First-principles data

r2SCAN+rVV10 predicts that P63/mmc Mg(0001) on P63/mmc InSe(0001) (remark: this method failed a lab check: work of separation) has a work of separation W_sep of 0.303 J m⁻².
r2SCAN+rVV10 predicts that Sn (101) deposited on PtGe2 (110), coincidence cell 3 has a work of separation W_sep of 1.16 J m⁻², a shortest nearest-neighbour distance across the interface of 2.67 Å and a work function of Sn minus that of PtGe2 of -0.372 eV.
r2SCAN+rVV10 gives Li (110) deposited on ThTe (100), coincidence cell 4 a work of separation W_sep of 1.49 J m⁻², a shortest nearest-neighbour distance across the interface of 3.18 Å and a work function of Li minus that of ThTe of -0.665 eV.
r2SCAN+rVV10 predicts that Pt (111) deposited on YMg (111), coincidence cell 2 has a work of separation W_sep of 4.78 J m⁻², a shortest nearest-neighbour distance across the interface of 2.64 Å and a work function of Pt minus that of YMg of 3.00 eV.